| compound | space group | functional | DOS at E_F [per eV per atom] |
|---|---|---|---|
| CaIn₂SnTe₄ | P2/m, no. 10 | r2SCAN+rVV10 | 0.49 |
| Hf₄Ti₃ | P6₃/m, no. 176 | r²SCAN | 0.85 |
| MoSnSb | Fddd, no. 70 | r²SCAN | 0.73 |
| Ba₄Ag₃Sn | Pmm2, no. 25 | r²SCAN | 0.65 |
| MgCr₄S₈ | R3m, no. 160 | r²SCAN | 0.23 |
| NaI₂ | C2/c, no. 15 | r2SCAN+rVV10 | 0.16 |
| Mg₁₁Ni₄Ga₉ | Cmmm, no. 65 | r²SCAN | 0.37 |
| G-phase Mg₆Ni₁₆Si₇ | - | r²SCAN | 0.58 |
| Ba₂MnPd₃As₄ | P4̄m2, no. 115 | r²SCAN | 0.40 |
| La3Ni6Zn5 | Immm | r²SCAN | 0.60 |
| Ba4Ag2O | P21/m | r²SCAN | 0.50 |
| YTiIr₂Ga | I4̄m2, no. 119 | r²SCAN | 0.61 |